We ran HSE06 on r2SCAN geometries on an O atom (bonded to 3 In and 1 Zn; to 4 In without the defect; 3.00 Å from the defect) at an O vacancy (charge +2; the missing O was bonded to 2 In and 2 Zn; nearest metals In at 2.0 Å, Zn at 2.5 Å, In at 2.6 Å, Zn at 3.1 Å and Zn at 3.3 Å) in amorphous InGaZnO4 of low density (5.53 g/cm³) (remark: such values missed their lab check; a learned potential made the glass; includes a lasting rearrangement of the glass) and found that its quadrupole coupling C_Q of ¹⁷O is 3.81 MHz.